Formula	System	Functional	Remark	Result
reaction [In(H3SiO4)(H2O)5]²⁺ ⇌ [In(H3SiO4)(OH)(H2O)4]⁺ + H⁺ in aqueous solution	ligand, in any protonation state: silicate	ωB97M-V/SMD//B3LYP-D4 with 12 explicit outer waters plus a DLPNO-CCSD(T) correction found without them	the same calculation in ωB97M-V/SMD missed its lab check; the method's mean absolute error on like measurements is 1.9 log units	−log K_a at 25 °C 1.5
formation of neutral [Cu(C2O4)(H2O)4] plus H2O and H⁺ from the [Cu(C2HO4)(H2O)5]⁺ cation in water	ligand, in any protonation state: oxalate	ωB97M-V/SMD//B3LYP-D4 with no outer waters and a literature proton hydration energy	this method missed its lab check; the method's mean absolute error on like measurements is 4.1 log units	−log K_a at 25 °C -6.0; Δ_rG° at 25 °C -34.1 kJ/mol
ionization of [Ru(HO2)(OH)3(H2O)2] in water to its conjugate base [Ru(HO2)(OH)4(H2O)]⁻ and H⁺	ligand, in any protonation state: peroxide	r2SCAN-D4/SMD//B3LYP-D4 with no outer waters and a literature proton hydration energy	the same calculation in ωB97M-V/SMD missed its lab check; the method's mean absolute error on like measurements is 4.0 log units	−log K_a at 25 °C 6.3
reaction [Nb(C4H4O6)(OH)3(H2O)](aq) ⇌ [NbO(C4H4O6)(OH)2]⁻(aq) + H2O + H⁺(aq)	ligand, in any protonation state: L-tartrate	PBE0-D3(BJ)/SMD//B3LYP-D4 with no outer waters and a literature proton hydration energy	the same calculation in ωB97M-V/SMD missed its lab check; the method's mean absolute error on like measurements is 4.1 log units	−log K_a at 25 °C 2.4
the aqueous equilibrium [Ba(HO2)(H2O)8]⁺ ⇌ [Ba(HO2)(OH)(H2O)6] + H2O + H⁺	ligand, in any protonation state: peroxide	ωB97M-V/SMD//B3LYP-D4 with no outer waters and a literature proton hydration energy	this method missed its lab check; the method's mean absolute error on like measurements is 4.1 log units	−log K_a at 25 °C 14.9; Δ_rG° at 25 °C 84.8 kJ/mol
the aqueous equilibrium [Cu(HSO4)(H2O)3] ⇌ [Cu(SO4)(H2O)3]⁻ + H⁺	ligand, in any protonation state: sulfate	PBE0-D3(BJ)/SMD//B3LYP-D4 with no outer waters and a literature proton hydration energy	the same calculation in ωB97M-V/SMD missed its lab check; the method's mean absolute error on like measurements is 4.1 log units	−log K_a at 25 °C 2.4
[Ti(C2H3O2)(OH)3(H2O)](aq) + H2O ⇌ [TiO(C2H3O2)(OH)2(H2O)2]⁻(aq) + H⁺(aq)	ligand, in any protonation state: acetate	ωB97M-V/C-PCM//B3LYP-D4 with no outer waters and a literature proton hydration energy	the same calculation in ωB97M-V/SMD missed its lab check	−log K_a at 25 °C 10.1
acid dissociation [Mo(OH)2(H2O)4]⁺ ⇌ [Mo(OH)3(H2O)3] + H⁺ in water	-	ωB97M-V/C-PCM//B3LYP-D4 with no outer waters and a literature proton hydration energy	the same calculation in ωB97M-V/SMD missed its lab check	−log K_a at 25 °C 7.0
ZnF2(H2O)4(aq) = ZnF2(OH)(H2O)⁻ + 2 H2O + H⁺	-	PBE0-D3(BJ)/SMD//B3LYP-D4 with no outer waters and a literature proton hydration energy	the same calculation in ωB97M-V/SMD missed its lab check; the method's mean absolute error on like measurements is 4.1 log units	−log K_a at 25 °C 7.5
CH4N5⁺ = CH3N5 + H⁺ in aqueous solution	ligand, in any protonation state: 5-aminotetrazolate	ωB97M-V/SMD//B3LYP-D4 with no outer waters and a literature proton hydration energy	this method missed its lab check; the method's mean absolute error on like measurements is 3.0 log units	−log K_a at 25 °C -3.5; Δ_rG° at 25 °C -20.2 kJ/mol
ionization of [Zn(C6H6O7)(H2O)3] in water to its conjugate base [Zn(C6H5O7)(H2O)3]⁻ and H⁺	ligand, in any protonation state: citrate	ωB97M-V/SMD//B3LYP-D4 with 12 explicit outer waters	this method missed its lab check; the method's mean absolute error on like measurements is 1.6 log units	−log K_a at 25 °C 3.4; Δ_rG° at 25 °C 19.1 kJ/mol
reaction [WF6(OH)]⁻(aq) ⇌ [WOF6]²⁻(aq) + H⁺(aq)	-	DLPNO-CCSD(T)/CBS//B3LYP-D4 plus ωB97M-V/SMD solvation with no outer waters and a literature proton hydration energy	the same calculation in ωB97M-V/SMD missed its lab check; the method's mean absolute error on like measurements is 4.4 log units	−log K_a at 25 °C -10.3